Calculated properties

## alpha-Al2O3 (R-3c), C on O's site next to C on O's site, charge -1, spin 1/2, about C1 symmetry, nucleus: Al with 5 O at 1.87 to 2.05 Å and 1 C at 1.92 Å, 2.76 Å from the atom with the most spin
PBEsol on HSE06 geometries results
remark: the isotropic part lacks core polarization
²⁷Al Fermi contact coupling A$_{iso}$: 183 MHz
axial part b of the aluminum-27 hyperfine interaction (A∥ = A$_{iso}$ + 2b): 9.02 MHz

## aluminium nitride (AlN), (S$_{\mathrm{N}}$ + Li$_{\mathrm{Al}}$) complex, charge +1, spin 1, about Cs symmetry, nucleus: Al with 4 N at 1.88 to 1.90 Å, 4.62 Å from the atom with the most spin, mean of 2 alike
DD-PBE0 on HSE06 geometries results
remark: the isotropic part lacks core polarization
²⁷Al Fermi contact coupling A$_{iso}$: 1.46 MHz
axial part b of the aluminum-27 hyperfine interaction (A∥ = A$_{iso}$ + 2b): 0.48 MHz